First-principles data

## HfVS2Te2 (space group P-6m2)
rVV10 results
volume: 24.3 Å³/atom

## Sc2ZrN3 (space group Immm)
r2SCAN results
longest N–neighbour distance in the first coordination sphere: 2.273 Å

## RbBrF (space group I4/mmm)
LDA results
calculated E_gap: 2.10 eV

## BaSrCd2Zn2 (space group P-3m1)
HSE06 results
remark: without LO-TO splitting
highest optical phonon frequency at Γ: 124 1/cm

## Sr3TiSn2O9 (space group P-3m1)
r2SCAN results
volume: 12.9 Å³/atom

## MnMo4 (space group R-3m)
PET-OMat-S (machine-learned potential) results
remark: not the ground state; without LO-TO splitting
highest optical phonon frequency at Γ: 228 1/cm

## Al3GaP3As (space group Pmm2)
r2SCAN results
volume: 21.0 Å³/atom

## BaSb2As2O11 (space group R-3m)
PBEsol results
remark: doubtful: two programs disagree under PBEsol
calculated E_gap: 1.05 eV